First-principles data

We ran r2SCAN on O on N's site in a stack of monoclinic HfO2(010) between TiN(001) electrodes with 7.5 more O per nm² (4.4 Å inside the electrode from interface 1, at a site bonded to 6 Ti, 9.4×10¹³ per cm²) (remark: one site in one model) and found that its shortest bond length of the O atom, to Ti is 2.15 angstrom and its oxygen Bader charge is -1.42 e.